DFT results

PbTi2ZrO6 [No. 225], P = 8 GPa by WC => calculated VBM–CBM gap 0.00 eV
titanium nitride bromide [No. 166], +0.75% biaxial strain parallel to (0001) by evGW0@r2SCAN => calculated smallest direct gap 2.599 eV
Sn4HgSe5 [No. 139] by HSE06 => density of electronic states g(E) within roughly 0.2 eV on either side of the Fermi level 0.204 states/eV per atom
Y2TaCo2 [Immm], +3% biaxial strain in the (001) plane by optB86b-vdW => density of electronic states g(E) within roughly 0.2 eV on either side of the Fermi level 0.955 states/eV per atom